## the gas-phase ligand exchange Ta(CH3)3Cl2 + Zn(C2H5)2 → Ta(C2H5)(CH3)2Cl2 + Zn(C2H5)(CH3)
PBE0-D3(BJ)//ωB97X-D3(BJ) results
remark: not checked against measurements
reaction enthalpy at 298 K: -12.9 kJ/mol